Computed values

* CsPO2F2 (Pnma, #62), (100) surface plane: r²SCAN surface energy γ 0.1 J/m2
* LiYSiO4 (P21/c): r²SCAN crystallographic density Dx 3.76 g/cm^3, energy relative to competing phases -8 meV per atom, cohesion energy 6.37 eV/atom
* sulvanite-type VCu3Se4, temperature: 600, carriers: electrons, doping: 19: r²SCAN ratio of the maximum n-type power factor along the best axis to the worst-axis power factor at the same carrier concentration (AMSET, 600 K) 1.0, peak n-type ZT at 600 K with an assumed lattice thermal conductivity 0.63, deformation potential constant E1 for electrons 1.7 eV, ε_inf specified in the AMSET settings 8.0
* RuNb8 (I4/mmm, #139), (332) surface plane: r²SCAN electron work function 3.8 eV
* TiSc4N5 (I4/m, #87): GGA-PBEsol logarithmically averaged phonon energy ħω_log 42.1 meV, product λ⟨ω²⟩ of EPC constant and mean square phonon frequency 737 meV²
* La2O6S (C2/c, #15): r²SCAN+rVV10 volume per atom 14 Å3/atom
* Al8Fe4Ce (I4/mmm, #139): r²SCAN magnetic moment 0.0 μB per atom
* Ti3Fe5P4 (Pm): r²SCAN largest local moment 2.75 Bohr magnetons, μ0M 0.00 T, absolute value of the spin polarization at EF 0.00 %, energetic preference for ferromagnetism over the lowest-lying alternative ordering -26 meV per magnetic atom
* Ti4ZrC5 (C2/m, #12): r²SCAN bulk elastic modulus 251 GPa
* Li2SiO3 (Cmc2_1, #36): an optimally tuned hybrid calculated VBM–CBM gap 9.3 eV
* HfNF (P2_1/c, #14), temperature: 300: Boltzmann equation in PET-OMAD, on a structure that the potential relaxed and DFT didn't MLIP-BTE ⟨κ_lat⟩ at 300 K 6.11 W/(m K), lattice contribution to the thermal conductivity at 300 K, maximum over all directions (Boltzmann transport, machine-learnt potential) 8.13 W/(m K), MLIP-BTE phonon thermal conductivity at 300 K, minimised over all directions 3.65 W/(m K), max/min LTC anisotropy at 300 K (MLIP-BTE) 2.23, average lattice thermal conductivity without isotope scattering at 300 K from the Boltzmann transport equation with a machine-learned interatomic potential 6.13 W/(m K), mode-averaged relative phonon linewidth ⟨Γ/ω⟩ (MLFF + BTE, 300 K) 2.64 %
* SrSn2P2 (R-3m): HSE calculated VBM–CBM gap 0.0 eV
* Ga2PbTe2Se2 (Cccm, #66), (010) surface plane: r²SCAN+rVV10 surface energy γ 0.3 J/m2
* Zn4MgO5 (Cmc2_1, #36), (110) surface plane: r²SCAN surface energy γ 1.2 J/m2
* Lu3TaO7 (C2221): r²SCAN crystallographic density Dx 9.68 g/cm^3, energy relative to competing phases 14 meV per atom, cohesion energy 7.37 eV/atom
* Mn11Cu7O24 (P1, #1): r²SCAN+U, Reuss's bound at 300 K Reuss-averaged bulk modulus at 300 K from r2SCAN with a Hubbard U correction 152.6 GPa
* Ti5Ni3Li4O16 (P2/m, #10): r²SCAN+U ΔHf -2.5 eV/atom
* TcCo (P4/mmm): r²SCAN volume per atom 12 Å3/atom
* Sr2ScRuO6 (C2/m): r²SCAN energy gain of noncollinear order over the lowest collinear state 0.0 meV per magnetic atom, energy gain of noncollinear order at fixed geometry 0.0 meV per magnetic atom, energy lowering from the most stable planar or collinear to a non-coplanar spin structure 0.0 meV per magnetic atom, energy gain ΔE of the lowest spin order identified, collinear or noncollinear, vs. the candidate's own order 2.0 meV per magnetic atom, net moment per magnetic atom from an unconstrained noncollinear calculation 0.00 Bohr magnetons, net magnetization after relaxing the spin orientations 0.00 T
* Zn2SiTe4 (I-42m): Boltzmann equation in r²SCAN lattice thermal conductivity anisotropy ratio κ_max/κ_min at 300 K (BTE, r2SCAN) 1.48, smallest principal value of the lattice thermal conductivity tensor at 300 K from the Boltzmann transport equation with r²SCAN 4.71 W/(m K), mode-averaged phonon linewidth normalized by frequency at 300 K with the r2SCAN meta-GGA 1.0 %, average lattice thermal conductivity at 300 K from the Boltzmann transport equation with r2SCAN 5.45 W/(m K)
* SnGaAgSe4 (I-4, #82): HSE highest zone-centre vibrational wavenumber from HSE06, excluding the LO shift 249 1/cm, IR intensity of the strongest mode (HSE06) 392 km/mol per formula unit, volume-normalized sum of all IR mode intensities calculated with HSE06 5.65 km/mol per Å³, HSE06 intensity of the strongest IR band as a share of the total IR intensity 36 %, wavenumber of the most intense infrared band calculated with HSE06 229 1/cm
* Ga2CaO4 (P2_1, #4): HSE calculated VBM–CBM gap 4.8 eV
* SnCoLa4 (C2/m, #12): r²SCAN (remark: the magnetic order is undecided) magnetic moment 0.1 μB per atom
* CdBe3Se4 (R3m): r²SCAN bulk elastic modulus 68 GPa